reaction Ir(chd)* + O* → Ir(cyclo[CH2CHCHCHCHCH])* + OH* on Ir(111), chd: 1,3-cyclohexadiene / harmonic transition-state theory on rev-vdW-DF2 (remark: this method missed its lab check on barriers) / log10 of the forward rate constant in s⁻¹ (200 °C, per site at unit coverages) 2.1 / log10 of the forward rate constant in s⁻¹ (300 °C, per site at unit coverages) 4.0 / log10 of the forward rate constant in s⁻¹ (400 °C, per site at unit coverages) 5.3 / log10 of the backward rate constant in s⁻¹ (300 °C, per site at unit coverages) 5.3
surface reaction CH3CO(ads) + O(ads) → CH2CO(ads) + OH(ads) on Mo(110) / harmonic transition-state theory on RPBE//rev-vdW-DF2 / log10 of the forward rate constant in s⁻¹ (200 °C, per site at unit coverages) -2.8 / log10 of the forward rate constant in s⁻¹ (300 °C, per site at unit coverages) -0.2 / log10 of the forward rate constant in s⁻¹ (400 °C, per site at unit coverages) 1.7 / log10 of the backward rate constant in s⁻¹ (300 °C, per site at unit coverages) 8.9
cyclo[C(C(C)(CH))CHCHC(CH2)CHCH](ads) → cyclo[C(C(C)2)CHCHC(CH2)CHCH](ads) + H(ads) on Ru(0001) / harmonic transition-state theory on RPBE//rev-vdW-DF2 / log10 of the forward rate constant in s⁻¹ (200 °C) 8.9 / log10 of the forward rate constant in s⁻¹ (300 °C) 9.7 / log10 of the forward rate constant in s⁻¹ (400 °C) 10.2 / log10 of the backward rate constant in s⁻¹ (300 °C, per site at unit coverages) 8.2
the reaction HF* + O* → OH* + F* on Rh(211) / harmonic transition-state theory on RPBE//rev-vdW-DF2 (remark: a lower minimum lies just before the saddle) / log10 of the forward rate constant in s⁻¹ (200 °C, per site at unit coverages) 11.1 / log10 of the forward rate constant in s⁻¹ (300 °C, per site at unit coverages) 11.1 / log10 of the forward rate constant in s⁻¹ (400 °C, per site at unit coverages) 11.1